Calculated properties

reaction Ru(CH3NC(CH3)NCH2)(Me-amd)* → Ru(Me-amd)* + CH3NC(CH3)NCH2* on Ru(10-11), Me-amd: N,N'-dimethylacetamidinate by rev-vdW-DF2 (remark: the barrier may be too low, as DFT didn't follow the whole path) -> Ru-N distance in the transition state (breaking bond) 3.27 Å, magnitude of the transition state's imaginary frequency (rigid slab) 65 cm-1, net Bader charge on the adsorbate in the transition state -1.00 e, zero-point correction to the forward barrier -0.04 eV